{"formula": "trigonal AlN₂Sc(11-20) surface", "sg": "No. 156", "case": "slab thickness = 5.0 Å", "xc": "DFT (PBE)", "conduction band minimum below the vacuum level [eV]": 2.24}
{"formula": "In2TeSe", "sg": "C2/m", "case": "sheet, 1 layer", "xc": "r2SCAN+D3(BJ)", "conduction band minimum below the vacuum level [eV]": 3.70}
{"formula": "rhombohedral Al₅As₄P(11-20) surface", "sg": "No. 160", "case": "slab thickness = 8.0 Å", "xc": "DFT (PBE)", "conduction band minimum below the vacuum level [eV]": 4.22}
{"formula": "AlN₃Sc₂", "case": "(10-10) thin film, ≈8-Å-thick layer, film plane {211} in the underlying cubic frame, outermost Sc exchanged for Lu", "xc": "DFT (PBEsol)", "conduction band minimum below the vacuum level [eV]": 2.79}